MnNi₂InN (space group P4/mmm) / r2SCAN meta-GGA / L* (CIELAB colour): 73 / a*: -1 / b*: 3 / CIE 1976 a,b chroma: 3
NiPd4AlP (space group P4/mmm) / r2SCAN meta-GGA / L* (CIELAB colour): 84 / a*: 0.00 / b*: 6 / CIE 1976 a,b chroma: 6
PdCu₄Sb (space group F-43m) / r2SCAN meta-GGA / L* (CIELAB colour): 85 / a*: 0.00 / b*: 9 / CIE 1976 a,b chroma: 9
Zr₄AsN₂S (space group P-6m2) / r2SCAN meta-GGA / L* (CIELAB colour): 78 / a*: 3 / b*: -1 / CIE 1976 a,b chroma: 3
MgCu₂Au₂ (space group C2/m) / r2SCAN meta-GGA / L* (CIELAB colour): 86 / a*: 7 / b*: 16 / CIE 1976 a,b chroma: 17
Sc5Mg2RuRh2 (space group P4/mbm) / r2SCAN meta-GGA / L* (CIELAB colour): 78 / a*: 2 / b*: 4 / CIE 1976 a,b chroma: 5
KZn₂Ge₂ (space group I4/mmm) / r2SCAN meta-GGA / L* (CIELAB colour): 75 / a*: -4 / b*: -4 / CIE 1976 a,b chroma: 6
Th₄PdPt₃ (space group Pmm2) / r2SCAN meta-GGA / L* (CIELAB colour): 76 / a*: 1 / b*: 10 / CIE 1976 a,b chroma: 10
RuIr₂ (space group P-3m1) / r2SCAN meta-GGA / L* (CIELAB colour): 90 / a*: 0.00 / b*: 1 / CIE 1976 a,b chroma: 1
La₂Cu₃Si₃ (space group Amm2) / r2SCAN meta-GGA / L* (CIELAB colour): 73 / a*: -1 / b*: 0.00 / CIE 1976 a,b chroma: 1
La₂Ag₃Ga (space group Imm2) / r2SCAN meta-GGA / L* (CIELAB colour): 80 / a*: -3 / b*: 8 / CIE 1976 a,b chroma: 9
Ca₂Zn₂GeSi (space group P-6m2) / r2SCAN meta-GGA / L* (CIELAB colour): 81 / a*: -4 / b*: 10 / CIE 1976 a,b chroma: 11